Formula	Space group	Theory	Remark	Bulk modulus [GPa]
YScTa2O8	P2	MACE-MPA-0+D3(BJ) (machine-learned potential)	-	133
ordered Sn0.1Si0.4Ge0.5	I-4	GFN1-xTB (tight binding)	-	76
Al4Ni3Ag	R-3m	EAM (force field)	doubtful: it relaxed to a cell whose proportions differ from the given one's by over 8%	109
AsCaSY	P4/mmm	PBEsol	-	72
intermetallic W3Mo4	C2/m	EAM (force field)	-	295
ordered Sr0.625Ca0.375	I4/mmm	SevenNet-l3i5 (machine-learned potential)	-	14
Cd2Pb2SSe3	I4/mmm	MACE-MPA-0 (machine-learned potential)	-	49
Cd4SSe2Te	Cm	Stillinger-Weber (force field)	-	52
NaY2ScS4	C2/m	PET-OMat-S (machine-learned potential)	-	73
Mg3SnSe4 (magnesium tin selenide)	Pm-3m	MACE-MPA-0 (machine-learned potential)	-	58
ordered W0.25Mo0.75	Cmme	PET-OMat-S (machine-learned potential)	-	258
Al2InGa2Sb5 (aluminum indium gallium antimonide)	C2	SevenNet-l3i5 (machine-learned potential)	-	37